HSE06 hybrid DFT run on CoNi (10-11) surface (P-3m1, no. 164), d_slab = 4.1 Å finished: calculated bandgap = 0.0 eV